First-principles data

According to HSE03, TiSn2S4Se2 in P3m1 (+4.5% [1-100]/[0001] shear strain) has a computed minimum direct band gap of 0.875 eV.